r2SCAN meta-GGA predicts that astrakhanite-type Na2Cd(SO4)2·4H2O (remark: without LO-TO splitting) has an ω_max(Γ) of 3513 cm⁻¹.
r2SCAN+rVV10 gives AgGaSnSe4 (I-4) (remark: without LO-TO splitting) an ω_max(Γ) of 248 cm⁻¹.
r2SCAN meta-GGA predicts that Ca2Bi2O7 (No. 74) (remark: has imaginary modes; without LO-TO splitting) has an ω_max(Γ) of 741 cm⁻¹.
r2SCAN meta-GGA gives thortveitite-type In2Ge2O7 (No. 12) (remark: has imaginary modes; without LO-TO splitting) an ω_max(Γ) of 1020 cm⁻¹.
r2SCAN meta-GGA predicts that scheelite-type RbReO4 (remark: without LO-TO splitting) has an ω_max(Γ) of 999 cm⁻¹.
r2SCAN+U gives CdMoO2(PO4) (No. 14) (remark: without LO-TO splitting) an ω_max(Γ) of 1158 cm⁻¹.
r2SCAN meta-GGA gives ZnTeO4 (C2/c) (remark: without LO-TO splitting) an ω_max(Γ) of 817 cm⁻¹.
r2SCAN meta-GGA predicts that BaAgSF (No. 129) (remark: without LO-TO splitting) has an ω_max(Γ) of 293 cm⁻¹.
r2SCAN meta-GGA predicts that Rb2Hg(SeO3)2 (No. 166) (remark: without LO-TO splitting) has an ω_max(Γ) of 807 cm⁻¹.
r2SCAN meta-GGA predicts that Y3AlTiS7 (P63) (remark: without LO-TO splitting) has an ω_max(Γ) of 476 cm⁻¹.
r2SCAN+rVV10 predicts that Sr3Ca3As4P2 (No. 189) (remark: without LO-TO splitting) has an ω_max(Γ) of 356 cm⁻¹.
r2SCAN+U predicts that MgV5O10 (P1) (remark: without LO-TO splitting) has an ω_max(Γ) of 786 cm⁻¹.
r2SCAN+rVV10 predicts that Ba2SrAl2As4 (No. 12) (remark: without LO-TO splitting) has an ω_max(Γ) of 376 cm⁻¹.
r2SCAN+rVV10 predicts that AgCuZnSiTe4 (No. 82) (remark: without LO-TO splitting) has an ω_max(Γ) of 345 cm⁻¹.
r2SCAN meta-GGA predicts that TlTa3O6(SeO3)2 (No. 164) (remark: has imaginary modes; without LO-TO splitting) has an ω_max(Γ) of 1039 cm⁻¹.
r2SCAN meta-GGA predicts that YBO2Te (Cmc21) (remark: without LO-TO splitting) has an ω_max(Γ) of 1484 cm⁻¹.
r2SCAN+U gives SrCo3(CO3)4 (R3) (remark: without LO-TO splitting) an ω_max(Γ) of 1509 cm⁻¹.
r2SCAN meta-GGA predicts that CaLa2S2F4 (No. 139) (remark: without LO-TO splitting) has an ω_max(Γ) of 401 cm⁻¹.
r2SCAN meta-GGA predicts that PdB2O4 (No. 122) (remark: without LO-TO splitting) has an ω_max(Γ) of 1176 cm⁻¹.
r2SCAN meta-GGA predicts that monoclinic NiP2 (C2/c) (remark: without LO-TO splitting) has an ω_max(Γ) of 470 cm⁻¹.
r2SCAN+rVV10 gives HfI4 (No. 15) (remark: without LO-TO splitting) an ω_max(Γ) of 188 cm⁻¹.
r2SCAN meta-GGA gives bikitaite (LiAlSi2O6·H2O) (No. 1) (remark: without LO-TO splitting) an ω_max(Γ) of 3757 cm⁻¹.
r2SCAN+U predicts that Ce(CO3)F (No. 190) (remark: without LO-TO splitting) has an ω_max(Γ) of 1569 cm⁻¹.
r2SCAN+rVV10 gives Bi4SeS5 (No. 12) (remark: without LO-TO splitting) an ω_max(Γ) of 281 cm⁻¹.